r2SCAN+rVV10 predicts that iPrOH adsorbed on chlorinated monoclinic HfO2(-111), with 2.3 terminal Cl and 6.9 bridging Cl per nm² (molecularly adsorbed at 0.76 per nm²) has a shortest O-Hf bond length between adsorbate and surface of 2.41 Å, a closest H···Cl hydrogen-bonding contact, adsorbate O-H as donor of 2.19 Å, a largest C-O bond length change upon adsorption of 0.028 Å and a largest O-H bond length change upon adsorption of 0.019 Å.